Simulation summary

perovskite SrZrO₃ supercell of 8 formula units with 1 Zr replaced by Sc and another 1 by Nb, lowest-energy config. found, stress = 0, SG P-1, pseudocubic a ≤ b ≤ c | DFT-LDA (remark: the same calculation in r2SCAN+rVV10 missed its lab check) | ω_soft (E ∥ a): 121 1/cm | soft-mode wavenumber along b: 155 1/cm | ω_soft (E ∥ c): 160 1/cm | fractional soft-mode contribution to ε_ion along a: 0.20 | soft-mode fraction of the ionic dielectric constant along b: 0.13 | soft-mode fraction of the ionic dielectric constant along c: 0.20
ZrSSe on SnS₂ with the Se plane at the interface (Se-Zr-S upward), AbC BcA stacking, stacking listed bottom to top, anions in uppercase, layers strained to a common in-plane lattice constant | HSE06 on r2SCAN+rVV10 geometries (remark: not checked against measurements) | theoretical E_g: 1.3 eV
Cu diffusion along the coincidence interface of Ru(0001) with TiN(001), commensurate 16:11 interface supercell, rotated 4.3°, TiN strained 3.1%/-0.2% | DFT (PBEsol) (remark: the same calculation in r2SCAN missed its lab check; an idealized interface) | diffusion barrier of the Cu_RuV_Ru pair along [2-1-10]: 3.10 eV | diffusion barrier of the Cu_RuV_Ru pair along [01-10]: 3.10 eV
an O vacancy in amorphous InGaZnO4, 168-atom sample no. 8, Fermi level at the conduction band minimum, against ½O2 | HISS (remark: a learned potential made the glass; not checked against measurements) | lowest defect formation energy over all sites, charge state +2: 2.83 eV
diamond (C), complex of a substitutional Mg dopant and a substitutional Be dopant, charge -2, atom: Be with 6 C at 1.61 to 1.95 Å and 1 Mg at 1.92 Å, part of the defect | HSE06 ΔSCF on r2SCAN geometries (remark: such values missed their lab check, which had only other elements; one k-point can split like atoms by about 0.3 eV) | Be 1s BE shift referenced to the beryllium-on-carbon defect with charge -2: 4.38 eV
bilayer of GaSe-type GaInSe2 (Se-Ga-In-Se from the bottom) on GaSe-type GaInSe2 (Se-In-Ga-Se from the bottom) in AbbA AbbA stacking, stacking sequence read from the bottom up, capital letters denote anions | rev-vdW-DF2 (remark: not checked against measurements; sensitive to the choice of valence shells) | stacking energy relative to AbbA BccB: 81.04 meV per unit cell | interlayer gap Δz between the interfacial atomic planes: 3.865 angstrom
near-interface Si vacancy bearing 2 H atoms in the HfSiO₄/Si(001) stack, top interface HfSiO₄/Si(001), no. 1, 3.1 Å on the Si side | DFT (r2SCAN) (remark: one site in one model; shallow levels aren't counted; includes a wider rearrangement of the stack) | stable charge q for E_V ≤ E_F ≤ E_C of Si: 0.00 e
Sb_4 cluster on the clean ZrN(100) surface, minimum-energy configuration found, non-reacted with the surface | DFT (PBEsol) (remark: the same calculation in r2SCAN+rVV10 missed its lab check; the program warned about an electronic state) | adatom detachment energy (one atom, final state an isolated adatom): 0.28 eV
ZrB2 (space group P6/mmm), cleavage on the (10-10) plane, AlB2-type structure, with a stepped cut in a cell of 3.17 × 7.10 Å | RPBE on rescaled r2SCAN geometries (remark: not checked against measurements; may be of another magnetic state) | relaxed work of separation W_sep for the lowest-energy structure found with r2SCAN (both surfaces combined): 6.64 J m⁻²
reaction SiH₂Cl₂* → SiHCl₂* + H* on Si-terminated CoSi₂(111) precovered with 3.4 acac per nm², 1.49 nm² cell, acac: acetylacetonate | harmonic transition-state theory on RPBE//rev-vdW-DF2 (remark: the layer has a lower arrangement that the search missed; the surface itself rearranges; counts from the reactant's rearranged layer; the top may be too high, as its layer is in a higher form than the reactant's) | common logarithm of the reaction probability per surface collision from the gas phase at 300 °C, layer blocking not included: -23.6
zinc-blende ZnS, Sn-on-Zn substitution, in the q = +2 charge state | DFT (r2SCAN) | 4-atom average of the S net atomic charge (Bader) at 2.4 Å from the defect center: -0.87 e | 11-atom average of the Zn net atomic charge (Bader) at 3.9 Å from the defect center: 0.94 e
Al3 Y1 (space group No. 194), aluminum-on-yttrium-site plus yttrium monovacancy pair | PBEsol + transition-state theory with r2SCAN vibrations (remark: the same calculation in r2SCAN missed its lab check on diffusion in compounds) | log₁₀ of the defect's own diffusivity parallel to c (cm²/s, not multiplied by defect concentration) at 300 °C: -24.4
amorphous ZrO2, reaction Zr-O + CH3OH → Zr-OCH3 + H-O of one molecule with one Zr-O bond, at one 2.01 Å bond picked for a low transition state, with the attacked Zr bonded to 7 O, and the leaving O to 2 Zr at an angle of 150° to the bond | PBE0-D3(BJ) on r2SCAN+rVV10 geometries (remark: the same calculation in r2SCAN+rVV10 missed its lab check on reaction energies; a learned potential made the glass; other bonds change too; the search is unsure in glasses with a metal; the molecule falls apart with no barrier; includes a lasting rearrangement of the glass) | ΔE_rxn (vs. free molecule + empty glass, negative = favourable): -0.07 eV
Al2 Au1 (space group No. 225), freestanding 1.04 nm thick membrane with (111) surface orientation, made, atomic layers: 9, termination: Al on Au (both faces), unrelaxed first interlayer spacing: 0.87 Å, temperature: 300 K, current direction: [1-21] | PBEsol + non-self-consistent spin-orbit coupling on rescaled r2SCAN geometries (remark: not checked against measurements) | ballistic conductance per unit width for a Fermi level shift of -0.2 eV: 7.39 G₀/nm | ballistic conductance per unit width for a Fermi level shift of -0.1 eV: 7.33 G₀/nm | ballistic conductance per unit width for a Fermi level shift of +0.1 eV: 8.61 G₀/nm | ballistic conductance per unit width for a Fermi level shift of +0.2 eV: 6.95 G₀/nm
4H-SiC, complex of a F interstitial and a Mg-on-Si substitution, at a cubic (k) Si lattice site, total spin moment 2 μB in the +1 charge state and 1 μB in the 0 charge state | HISS (remark: the spin is unsure; this method missed its lab check) | charge-state transition level (0/+1) referenced to the VBM: 0.73 eV | charge-state transition level (0/+1) under the CBM: 2.95 eV
rutile SnO₂, Tc-on-Sn substitution, charge +2, spin 1/2, about D2h symmetry, nucleus: O with 1 Tc at 1.89 Å and 2 Sn at 2.21 Å, 1.89 Å from the atom with the most spin, mean of 2 alike | r2SCAN on HSE06 geometries | ¹⁷O quadrupole coupling constant: 2.65 MHz | spin density integrated over the atom's Voronoi cell: -0.022 electrons